Calculated properties

- Al-terminated θ-CuAl2(101) with a flat, clean surface, cut leaving the top layer 0.34 Å over a (Cu) layer, smallest surface repeat unit: r2SCAN + Boltzmann transport (remark: this method missed its lab check on pure metals) fraction of drift momentum lost in surface scattering, 1 - p (0 if specular) 0.946, surface-scattering contribution to the resistivity–thickness product per surface, thick-film limit, averaged over current directions 14.21 μΩ cm nm, thickness-normalized surface resistivity contribution, Δρ·t per surface, thick film, [010] current direction 14.96 μΩ cm nm, thickness-normalized surface resistivity contribution, Δρ·t per surface, thick film, [10-1] current direction 13.48 μΩ cm nm, 1 - p, unrelaxed (0 for a specular surface) 0.973, surface-scattering contribution to the resistivity–thickness product per surface, thick-film limit, for fully diffuse scattering (p = 0) 15.02 μΩ cm nm